Formula, Symmetry, System, Method, Remark, Result
a-InGaZnO (In:Ga:Zn = 2:1:1), -, "In atom (bonded to 6 O; to 5 O without the defect; 2.83 Å from the defect) at interstitial H (charge -1; as a hydroxyl; nearest metals Zn at 2.5 Å, Ga at 2.8 Å, In at 2.8 Å, In at 3.0 Å and In at 3.0 Å)", LAK on r²SCAN geometries, "such values missed their lab check, which had only other elements; a learned potential made the glass; it may ionize in a larger cell; metals trap two of the electrons, and in HSE06 such forms are almost never as stable as charge +1", indium-115 quadrupolar coupling C_Q -124 MHz
otherwise H-covered 4H-SiC(0001) with bilayer steps, -, "reaction PH3(g) → PH2* + H* (dissociative adsorption; PH2 goes to the Si atom and H to the C atom) at an atom of a step's edge and a top atom bonded to it (bare C and bare Si), 2.62 nm² cell", r²SCAN+rVV10, -, "change in activation energy on including ZPE, with the adsorbed state as the initial state -0.09 eV; ΔZPE of the transition state relative to the separated reactants 0.00 eV; zero-point energy correction to the adsorption energy before reaction 0.09 eV; ZPE correction to the reaction energy, separated reactants → product 0.15 eV"
"CoSi2(111) without adsorbates, its outer trilayer consisting of one Co plane between two Si planes", -, "surface Si atom (bonded to 3 Co and 3 Si, and to Si of the adsorbate; level with the adsorbate-free surface's top heavy atom; one of 2 alike) beside reacted SiH2I2 (split into SiH2 (on Co and Si) and 2 × I (on Co and Si)), coverage = 0.91/nm2", PBEsol ΔSCF on r²SCAN+rVV10 geometries, "its lab check passed, but had no case like this; other products may be lower", "binding energy of the Si 2p3/2 photoemission line (zero at the Fermi level, calibrated using one measured line) 99.29 eV; Si 2p3/2 relative binding energy (substrate line set to zero) -0.28 eV"
isolated neutral Kr–Sr atom pair, -, "lowest electronic state found, relative to the separated-atom limit", scalar-relativistic MP2, "not checked against measurements; less sure, as one determinant describes the pair poorly", energy relative to the separated atoms at R = 1.1 Å 138.4 eV; energy relative to the separated atoms at R = 1.2 Å 98.27 eV
"h-BN-like AlN with 41.7% Sc substitution on the cation sublattice, layers constrained to be planar", -, "wz (0001) in-plane lattice, ε∥ = 0%, 1 SQS, Al28Sc20N48", r²SCAN+rVV10, the same calculation in HSE06 missed its lab check, computed E_gap (counting any defect levels) 1.54 eV
amorphous In-Zn-O with In:Zn = 1:3, -, "O atom (neighbours Zn at 1.86 Å (which has 4 O), Zn at 1.91 Å (4 O), Zn at 1.98 Å (4 O); 3.08 Å from the defect) at an O vacancy holding one H (charge +1; as H on metal; the missing O was bonded to 1 In and 3 Zn; nearest metals Zn at 1.9 Å, In at 2.1 Å, Zn at 2.3 Å, Zn at 2.8 Å and Zn at 3.2 Å)", LAK on r²SCAN geometries, such values missed their lab check; a learned potential made the glass, electric quadrupole coupling constant C_Q of the O-17 nucleus -3.96 MHz; ηQ 0.72
a-InGaZnO (In:Ga:Zn = 1:4:1), -, "O atom (neighbours Ga at 1.85 Å (which has 4 O), Zn at 1.89 Å (4 O), In at 2.05 Å (5 O); 3.82 Å from the defect) at an O vacancy (charge +2; the missing O was bonded to 1 In and 2 Ga; nearest metals Ga at 1.7 Å, Ga at 2.1 Å, In at 2.8 Å, Zn at 3.0 Å and Ga at 3.4 Å)", HSE06 on r²SCAN geometries, such values missed their lab check; a learned potential made the glass, electric quadrupole coupling constant C_Q of the O-17 nucleus 5.40 MHz; ηQ 0.28
gas-phase reaction HfCpCl3 + cyclo[OSiH2OSiH2OSiH2] → Hf(OSiH2OSiH2OSiH2Cl)CpCl2, -, second reactant: a molecular model of a siloxane ring of three Si; surface modeled: silica, ωB97X-D3(BJ), -, Hf–Cl distance in the product (broken bond) 3.95 Å; Mayer's bond order for the ruptured hafnium-chlorine bond in the reaction product 0.06; length of the new hafnium–oxygen bond in the reaction product 1.93 Å; Mayer bond order (MBO) of the newly formed Hf–O bond in the product 1.02; length of the new silicon–chlorine bond in the reaction product 2.07 Å; Mayer bond order (MBO) of the newly formed Si–Cl bond in the product 1.06
amorphous Al2O3 surface bearing 7.2 OH groups per nm², -, "reaction CoCp(CO)2 → Co(CO)2* + C5H5* (CoCp(CO)2 = dicarbonyl(cyclopentadienyl)cobalt), 1.11 nm² slab cell, gas phase at 10 Pa", transition-state theory on ωB97M-V//r²SCAN+rVV10, r2SCAN+rVV10 missed its lab check on sticking probabilities; a higher saddle may lie on the way; includes a surface proton's move; one patch of a glass that a learned potential made; other bonds change too; the saddle covers only part of the step; the slab has a lower form; with estimated vibrations, decadic logarithm of the rate coefficient in s⁻¹ for reaction out of the adsorbed state at 250 °C -6.2
bixbyite In2O3, Ia-3, "N on O's site next to Si on In's site, charge +3, spin 1/2, on the In site with 6 O at a mean 2.19 Å, about C1 symmetry, nucleus: Si with 4 O at 1.73 to 1.82 Å and 1 N at 1.79 Å, part of the defect, 1.79 Å from the atom with the most spin", r²SCAN on HSE06 geometries, the isotropic part lacks core polarization, Fermi-contact hyperfine coupling a for silicon-29 32.8 MHz; anisotropic ²⁹Si hyperfine constant b (A∥ = a + 2b) -0.22 MHz
single scandium solute atom on a substitutional site 4.2 Å below the (0001) surface of ruthenium, -, -, rev-vdW-DF2, this method missed its lab check on pure metals, E_f(Sc_Ru) with respect to solid Sc and Ru -0.20 eV
amorphous In-Ga oxide (In:Ga = 1:1), -, "O atom (neighbours Ga at 1.89 Å (which has 4 O), Ga at 1.92 Å (5 O), Ga at 2.08 Å (5 O), In at 2.30 Å (6 O); 2.45 Å from the defect) at an O vacancy holding two H (charge 0; as two H on metals; the missing O was bonded to 1 In and 2 Ga; nearest metals Ga at 1.9 Å, Ga at 2.0 Å, In at 2.2 Å, In at 3.2 Å and Ga at 3.2 Å)", HSE06 ΔSCF on r²SCAN geometries, not checked against measurements; a learned potential made the glass, O 1s XPS binding energy shift vs. the mean over O atoms in the defect-free film 0.38 eV